r2SCAN+rVV10 gives rhombohedral InScNa₂O₄ [R3̄m, #166] a mass density of 4.72 g/cm³ and a cohesive energy E_c of 5.11 eV atom⁻¹.